Relaxed structures from a DFT study of a free-standing 1.8 nm thick (111) film of Ni (Fm-3m); 9 atomic layers

They can include metastable forms, forms that only their symmetry keeps from distorting, and reference structures, such as a clean host or a free molecule. Many lattices were held, and may come from another functional.

A film (9 Ni atoms, net moment 5.7 μB), relaxed in PBEsol:
9
Lattice="2.4478 0 0 1.2239 2.1198 0 0 0 31" pbc="T T F"
Ni 2.448 1.413 7.524
Ni 1.224 0.707 9.497
Ni 0 0 11.495
Ni 2.448 1.413 13.498
Ni 1.224 0.707 15.5
Ni 0 0 17.502
Ni 2.448 1.413 19.505
Ni 1.224 0.707 21.503
Ni 0 0 23.476
